formula	symmetry	system	theory	remark	result
BaTiO₃ in its perovskite form	-	(001) film at -1% biaxial strain, space group P4mm, pseudocubic axes a ≤ b, single domain at 0 K and fixed strain	DFT-LDA	the same calculation in r2SCAN+rVV10 missed its lab check; functionals give different space groups; the cell is polar, so this may be a frozen ferroelectric's response	lowest principal static dielectric constant 35.0; median eigenvalue of the static permittivity tensor ε_s 810; largest principal static dielectric constant 910
monoclinic HfO2	P21/c	Se on O's site, on the O site with 3 Hf neighbours at a mean 2.08 Å, net spin 1 μB at charge +3 and 0 μB at charge +2	HISS + one-dimensional multiphonon theory with HSE06 coupling	it has rearranged away from the named sites; one charge is never the lowest (negative U); the host also self-traps holes; other routes probably dominate; the repulsion is overstated; such values missed their lab check badly, and real capture can be far faster	direct non-radiative multiphonon capture cross-section for holes at 300 K, defect initially in charge state +2 2.3e-23 cm²
the gas-phase dissociation SeHMe → SeH + CH3	-	-	PBE0-D3(BJ)//ωB97X-D3(BJ)	not checked against measurements	bond dissociation energy (BDE) at 0 K 2.64 eV
the reaction CH3CH* → CH3C* + H* on Si-terminated IrSi(011) (axes b < a < c)	-	-	optB88-vdW//rev-vdW-DF2	the same calculation in rev-vdW-DF2 missed its lab check	intrinsic activation energy of the surface step, from the adsorbed reactant 1.21 eV
t-HfO₂:Ba (P42/nmc) with 6.25% Ba on the cation sublattice and 3.12% charge-compensating V_O on the O sublattice	-	stress-free, one quasi-random Hf30Ba2O62 cell	r2SCAN+rVV10	the tetragonal cell is distorted, and is tetragonal only on average	cell volume divided by the number of cation sites 33.85 Å^3
La,Ce-codoped polar orthorhombic (Pca2_1) ZrO₂ with La on 12.5% and Ce on 6.25% of the cation sites and compensating vacancies on 3.12% of the O sites	-	stress-free, one quasi-random Zr26La4Ce2O62 cell, single domain, axis 1 the long one and 3 along the polarization as counted from fluorite	r2SCAN+rVV10	not checked against measurements; the polar phase is strongly distorted	elastic constant C44 70 GPa; elastic constant C55 61 GPa; elastic constant C66 79 GPa
gas-phase RuH homolysis to Ru and H	-	-	ωB97M-V//ωB97X-D3(BJ)	not checked against measurements; an atom's spin-orbit lowering may be too small	bond dissociation energy (BDE) at 0 K 2.74 eV
free-standing ZrO₂ slab (parent phase: monoclinic P21/c, orientation: (001), cation layers: 6)	-	with 3 H2O taken up on each face per 27 Å² cell	HSE06 on r2SCAN+rVV10 geometries	not checked against measurements	excess energy over the bulk monoclinic (P21/c) polymorph and free H₂O molecules at 0 K -69.5 meV per cation
pristine Mo(110)	-	reaction MoO2Cl2 → MoOCl2* + O* at a full inhibitor layer of hexafluoroacetylacetone (enol) (bound by Hhfac → C5HO2F6* + ½ H2; 2.6 per nm²), 1.54 nm² cell	rev-vdW-DF2//r2SCAN+rVV10	not checked against measurements; other bonds change too; the inhibitors move aside, over an unknown barrier; the top may be a constrained point on the way into the layer	transition-state energy relative to the separated reactants 0.92 eV; change in transition-state energy due to the inhibitor (inhibited − uninhibited, most favorable site on each) 5.57 eV
single H₂O molecule on freestanding monolayer h-BN with a pore formed by removing one N atom and its three neighbors and replacing the 6 edge atoms with O	-	-	rev-vdW-DF2 on r2SCAN+rVV10 geometries	r2SCAN+rVV10 missed its lab check on the few such cases measured; partly strain, at r2SCAN+rVV10's lattice constant	ΔE_TS for permeation (vs. free gas) 0.52 eV; diffusion barrier through the sheet, starting from the physisorption site 0.90 eV
amorphous form of Ga₂O₃	-	Ga atom (neighbours O at 1.84, 1.89 and 1.90 Å; H at 1.56 Å; nearest metal Ga at 3.03 Å; 1.56 Å from the defect) at an O vacancy holding one H (charge +1; as H on metal; the missing O was bonded to 3 Ga; nearest metals Ga at 1.9 Å, Ga at 2.2 Å, Ga at 2.3 Å, Ga at 3.3 Å and Ga at 3.7 Å)	HSE06 on r2SCAN geometries	such values missed their lab check; a learned potential made the glass	nuclear quadrupole coupling constant C_Q of ⁷¹Ga 25.5 MHz; electric-field-gradient (EFG) asymmetry η 0.77
RuH(PF₂) on Ru(0001)	-	-	optB88-vdW//rev-vdW-DF2	the same calculation in rev-vdW-DF2 missed its lab check	formation energy taking Ru(s), HF(g), PH₃(g) and H₂(g) as the reference states -2.10 eV